## a-InGaZnO4 (low density, 4.75 g/cc), Ga atom (bonded to 4 O; 3.43 Å from the defect) at interstitial H (charge -1; as H on metal; nearest metals Ga at 1.5 Å, In at 3.0 Å, Ga at 3.2 Å, Ga at 3.4 Å and Ga at 3.5 Å)
r2SCAN results
remark: such values missed their lab check; a learned potential made the glass; usually not the lowest form at this charge
quadrupole coupling C_Q of ⁷¹Ga: -15.8 MHz
field-gradient asymmetry η: 0.73